We ran GGA-PBEsol on KPb3 (Pm-3m) (remark: doubtful: the cell and its end members may not have kept one structure) and found that its energy of mixing from K and Pb in the Fm-3m structure is -91.11 meV/atom.